bixbyite scandia, migration of the bromine interstitial, 1- charge state / r2SCAN (remark: In r2SCAN a form with the displaced host atom further from the guest, or the host further rearranged, lies up to 1.2 eV below the lowest compact form) / migration barrier (in all three dimensions): 1.66 eV
HgCd3Te4 [P-43m], Cd migration by the interstitial mechanism, charge: 2, path: the easiest / r2SCAN+rVV10 on a learned potential's paths / migration barrier: 0.60 eV